First-principles data

Task: estimate the r²SCAN result for tetragonal CsAgBr2I in I4/mmm, tetragonal.
Answer: formation enthalpy -1.13 eV per atom

Task: estimate the LDA result for trigonal Zn3SSe2 in P3m1, trigonal (remark: doubtful: it includes the strain energy of another functional's geometry).
Answer: formation enthalpy -0.66 eV per atom

Q: What does LDA give for Fe3Co4Sn2 in P-3m1 (remark: doubtful: it includes the strain energy of another functional's geometry)?
A: The formation enthalpy is 0.04 eV per atom.

Task: estimate the r²SCAN result for Hf2TiSiO8 in Cmm2.
Answer: formation enthalpy -3.42 eV per atom

Task: estimate the GGA-PBEsol result for rhombohedral Au3CuSn3 in R-3, rhombohedral.
Answer: formation enthalpy -0.07 eV per atom

Q: What does revTPSS give for TaGe in P63/mmc (remark: doubtful: it includes the strain energy of another functional's geometry)?
A: The formation enthalpy is -0.27 eV per atom.

Task: estimate the PET-OMat-S (machine-learned potential) result for trigonal Pb2CdBeTe4 in P3m1, trigonal.
Answer: formation enthalpy -0.24 eV per atom

Task: estimate the GGA-PBEsol result for rhombohedral VSiO2 in R-3m, rhombohedral.
Answer: formation enthalpy -1.81 eV per atom

Task: estimate the GGA-PBEsol result for tetragonal TiIrGa5 in P4/mmm, tetragonal.
Answer: formation enthalpy -0.40 eV per atom

Task: estimate the HSE result for hexagonal Mo3Pt2 in P63/mmc, hexagonal (remark: doubtful: it includes the strain energy of another functional's geometry).
Answer: formation enthalpy 0.61 eV per atom

Task: estimate the GGA-PBEsol result for tetragonal BaSrTa2O6 in P4/mmm, tetragonal.
Answer: formation enthalpy -2.98 eV per atom

Q: What does RPA@r²SCAN give for tetragonal Pt2SSe in P-4m2, tetragonal?
A: The formation enthalpy is -0.40 eV per atom.

Q: What does r²SCAN give for tetragonal SrCaHf2O6 in P4/mmm, tetragonal?
A: The formation enthalpy is -3.65 eV per atom.

Q: What does GGA-PBEsol give for tetragonal MnNi2InN in P4/mmm, tetragonal?
A: The formation enthalpy is -0.21 eV per atom.

Task: estimate the SCAN result for tetragonal MgGa2Se4 in P-42m, tetragonal (remark: doubtful: it includes the strain energy of another functional's geometry).
Answer: formation enthalpy -0.87 eV per atom

Q: What does GGA-PBEsol give for tetragonal Hf4NiGa in P4/mcc, tetragonal?
A: The formation enthalpy is -0.38 eV per atom.

Task: estimate the GGA-PBEsol result for Cd3SeTe2 in C222.
Answer: formation enthalpy -0.35 eV per atom

Task: estimate the RPA@PBEsol result for orthorhombic CrFeH in Pmma, orthorhombic (remark: doubtful: it includes the strain energy of another functional's geometry).
Answer: formation enthalpy 0.10 eV per atom

Task: estimate the MACE-MPA-0 (machine-learned potential) result for Ga3SiCP2N in Pm.
Answer: formation enthalpy -0.12 eV per atom

Task: estimate the PET-OMAD-S (machine-learned potential) result for rhombohedral KLiTlSb in R3m, rhombohedral.
Answer: formation enthalpy -0.38 eV per atom

Q: What does GGA-PBEsol give for monoclinic CuAsSe in P21/m, monoclinic?
A: The formation enthalpy is 0.00 eV per atom.

Task: estimate the MS1 result for tetragonal Ti4Pt5Pd in P4/mmm, tetragonal (remark: doubtful: it includes the strain energy of another functional's geometry).
Answer: formation enthalpy -0.87 eV per atom

Task: estimate the rev-vdW-DF2 result for trigonal CsNiRhCl6 in P-31m, trigonal.
Answer: formation enthalpy -1.00 eV per atom

Q: What does HSE give for rhombohedral Nb3Ru4Al in R-3m, rhombohedral?
A: The formation enthalpy is -0.61 eV per atom.